Calculated properties

Q: What does r2SCAN+rVV10 give for initially clean anatase TiO2(101) after adsorption of 5.2 HF/nm² (1.16 nm² cell) (remark: from a provisional projection)?
A: The bond-averaged H-O ICOHP for added H atoms with O coordination number 1 is -9.33 eV and the mean ICOBI per H–O bond, added H with 1 O neighbours is 0.78.